DFT results

Task: estimate the DFT-r2SCAN result for CaAg2GeF8 (P2/m).
Answer: Ag 4d orbital occupancy per atom 9.9, Ag 4d-band center vs. VBM (occupied states) -0.97 eV, Ge 4s orbital occupancy per atom 0.5, Ge 4s-band center vs. VBM (occupied states) -9.65 eV, Ge 4p orbital occupancy per atom 0.7 and Ge 4p-band center vs. VBM (occupied states) -6.94 eV

Q: What does r2SCAN+rVV10 give for Bi₄Sc₅Te (I4/m)?
A: The Sc 3d orbital occupancy per atom is 1.8, the occupied Sc 3d band center relative to the Fermi level is -2.55 eV, the Bi 6s orbital occupancy per atom is 1.7, the occupied Bi 6s band center relative to the Fermi level is -11.41 eV, the Bi 6p orbital occupancy per atom is 4.0 and the occupied Bi 6p band center relative to the Fermi level is -2.88 eV.

Task: estimate the r2SCAN+rVV10 result for CaBa₂Se₃ (P-3m1).
Answer: Ba 5p orbital occupancy per atom 6.0, Ba 5p-band center vs. VBM (occupied states) -12.01 eV, Se 4p orbital occupancy per atom 5.4 and Se 4p-band center vs. VBM (occupied states) -1.09 eV

Task: estimate the DFT-r2SCAN result for Al₃AgLa₂Ge₄ (P-4m2).
Answer: La 5d orbital occupancy per atom 2.0, occupied La 5d band center relative to the Fermi level -3.08 eV, La 4f orbital occupancy per atom 0.2, occupied La 4f band center relative to the Fermi level -1.54 eV, Ag 4d orbital occupancy per atom 9.7 and occupied Ag 4d band center relative to the Fermi level -5.63 eV

Q: What does DFT-r2SCAN give for SrNi4P3 (P4/mmm)?
A: The Ni 3d orbital occupancy per atom is 8.9, the occupied Ni 3d band center relative to the Fermi level is -2.54 eV, the P 3p orbital occupancy per atom is 4.0 and the occupied P 3p band center relative to the Fermi level is -4.51 eV.

Task: estimate the DFT-r2SCAN result for Ti₄GaSe₈ (F-43m).
Answer: Ga 4s orbital occupancy per atom 1.1, occupied Ga 4s band center relative to the Fermi level -8.06 eV, Ga 4p orbital occupancy per atom 1.7, Ti 3d orbital occupancy per atom 2.7, occupied Ti 3d band center relative to the Fermi level -2.60 eV and Se 4p orbital occupancy per atom 4.6

Task: estimate the DFT-r2SCAN result for SrTiO₃ (strontium titanium trioxide) (R-3).
Answer: Ti 3d orbital occupancy per atom 2.0, Ti 3d-band center vs. VBM (occupied states) -2.51 eV, O 2p orbital occupancy per atom 5.0 and O 2p-band center vs. VBM (occupied states) -1.67 eV

Q: What does DFT-r2SCAN give for RhYLa₂O₆ (P2₁/c)?
A: The La 5d orbital occupancy per atom is 1.1, the La 5d-band center vs. VBM (occupied states) is -3.77 eV, the La 4f orbital occupancy per atom is 0.2, the La 4f-band center vs. VBM (occupied states) is -2.78 eV, the Y 4d orbital occupancy per atom is 1.2 and the Y 4d-band center vs. VBM (occupied states) is -3.84 eV.